First-principles data

formula	symmetry	case	functional	remark	result
huntite-type TbGa3(BO3)4	-	-	HSE06 hybrid DFT	-	formation energy -2.48 eV atom⁻¹
cubic Cu6ZnO8	Fm-3m, #225	-	r2SCAN meta-GGA	the magnetic order is undecided	maximum atomic magnetic moment μ_max 0.46 μ_B; μ0M 0.12 T; absolute value of the spin polarization at EF 51 %; energy gain of the FM state over the most stable alternative spin configuration -10 meV per magnetic atom
tetragonal Pd4Au3Al	I4/mmm, #139	(114) face	RPBE	on (114), next to Al and Pd, at a higher saddle than the lowest, with the bond at 1.49 Å	transition-state energy ETS for dissociative adsorption of O2 with the RPBE functional -0.31 eV
BaAuAs	P63/mmc	-	r2SCAN meta-GGA	-	formation energy -1.09 eV atom⁻¹
trigonal CoNiAs2	P-3m1, #164	-	r2SCAN meta-GGA	-	formation energy -0.22 eV atom⁻¹
monoclinic Ta2PtSe7	C2/m, #12	(201) face	r2SCAN+rVV10	-	surface energy γ 0.29 J m⁻²
CaAu3Sn2	C2/m	(101) surface	r2SCAN meta-GGA	-	surface energy γ 0.64 J m⁻²
ScCoGa4	Cmcm	-	r2SCAN meta-GGA	-	average energy of a set of vacancies 0.64 eV
orthorhombic MgSnAsP	I212121, #24	B_Sn center	the study of a defect (r2SCAN+rVV10, against HSE06's band edges)	-	E_form (mid-gap Fermi level, growth conditions favoring the defect) 2.37 eV
L21 Ni2TaAl	-	(110) face, spin-unpolarized	r2SCAN meta-GGA	-	surface energy γ 2.20 J m⁻²
Ti4NiBi2	I4/mcm	no spin	r2SCAN meta-GGA	-	crystal density 8.22 g cm⁻³; E_coh per atom 4.32 eV atom⁻¹; electronic DOS g(EF) 0.96 per eV per atom
cubic Ga7AlAs8	F-43m, #216	Co_Al center	r2SCAN, against HSE06's band edges	-	acceptor level position above Ev 0.21 eV; min(ET − EV, EC − ET) for the deepest defect level 0.21 eV
monoclinic Sr2Hf3O8	C2/m, #12	-	r2SCAN+rVV10	-	formation energy -3.66 eV atom⁻¹
hexagonal SrYSi4N7	P63mc, #186	face: (1 1 0), atoms: as cut	a search for surface states (r2SCAN)	-	calculated Eg(surface) 0.38 eV
rhombohedral K4ZnAs2	R-3m, #166	-	HSE06+D3	-	calculated smallest valence-to-conduction band separation at the same k-point 1.60 eV; calculated Eg (with SOC) 1.51 eV; crystal density 2.58 g cm⁻³; E_compound − E_competing phases 10 meV/atom
tetragonal AgMg2InTe4	I-42m, #121	-	an optimally tuned hybrid (PBE-based, with a spin-orbit correction)	-	calculated energy difference ΔEg between the smallest direct and fundamental band gaps using the optimally tuned (OT) hybrid 0.00 eV